## SiO2(101) (α-cristobalite, 4.9 single silanols/nm²), band of the Si-O stretch of O bonded to Si and Zr (one mode per cell) at the reacting site after the step Zr-O-H* + Hf(NMe2)4 → Zr-O-Hf(NMe2)3* + HNMe2 (earlier: ZrCl4 binds at O-H and loses Cl as HCl, then H2O replaces the grafted group's Cl with OH, releasing HCl (three times)), cell area 1.6 nm²
rev-vdW-DF2 results
remark: such values missed their lab check in r2SCAN+rVV10; the product may have lower forms
harmonic wavenumber: 1002 cm⁻¹